First-principles data

Formula; Space group; Functional; Formation energy per atom [eV/atom]
AuCsTe; Pmma, orthorhombic; PBE; -0.7